When AgPd3O4 (Pm-3n) is calculated with DFT (PBEsol), the formation energy is -0.39 eV/atom.
When RaIBr (P-62m) is calculated with r²SCAN+rVV10, the formation energy is -2.33 eV/atom.
When Li2BeF4 (R-3) is calculated with r²SCAN+rVV10, the formation energy is -3.35 eV/atom. In experiments on Li2BeF4 (R-3), the formation enthalpy is -2274 kJ/mol, or -3.367 eV/atom (298 K).
When CrTiO3 (Cc) is calculated with r²SCAN+U, the formation energy is -2.75 eV/atom.
We ran DFT (r2SCAN) on Ca2SnO4 (Pbam) and found that its formation energy is -2.73 eV/atom.
We ran r²SCAN+U on double perovskite Ho2NiMnO6 and found that its formation energy is -2.91 eV/atom.
When RaBa3Ta2O9 (P3) is calculated with DFT (r2SCAN), the formation energy is -3.19 eV/atom.
We ran r²SCAN+rVV10 on TaOF3 (I4/m) and found that its formation energy is -3.40 eV/atom.
When K2AgCeBr6 (Fm-3m) is calculated with DFT (r2SCAN), the formation energy is -1.71 eV/atom.
When CuGe4P3 (Pc) is calculated with DFT (r2SCAN), the formation energy is -0.10 eV/atom.
We ran r²SCAN+rVV10 on Tl2Ag2SnTe4 (Ibam) and found that its formation energy is -0.21 eV/atom.
We ran hybrid DFT (HSE06) on SrPdO2 (P4/mmm) and found that its formation energy is -1.69 eV/atom.